Compound & Case & Functional & Remark & Result \\
\hline
InN (space group P6_3mc) doped with 8.9×10²⁰ cm⁻³ of C replacing 2.78% of the In atoms & periodic array of neutral dopants, at the undoped r2SCAN lattice, site symmetry m, no spin-orbit coupling & TASK on r2SCAN geometries & the same calculation in HSE06 missed its lab check & Fermi level with the valence band maximum set to zero 1.900 eV; doping-induced increase in optical bandgap 1.479 eV; conduction-electron optical mass m$_{opt}$ 0.447 m₀; unscreened Drude plasma energy 1.66 eV \\
cubic BN (F-43m) with Si on 1.56% of the B sites (1.3×10²¹ cm⁻³) & periodic array of neutral dopants, at the undoped r2SCAN lattice, no spin-orbit coupling & TASK on r2SCAN geometries & the same calculation in HSE06 missed its lab check & Fermi level with the valence band maximum set to zero 5.803 eV; conduction-electron optical mass m$_{opt}$ 0.398 m₀; unscreened Drude plasma energy 2.14 eV \\